Calculated properties

According to PBEsol, Li<sub>i</sub><sup>0</sup> in Zn<sub>2</sub>GeO<sub>4</sub> [No. 122] (28-atom supercell, elemental reference states) has a formation energy E<sub>f</sub> of -0.05 eV.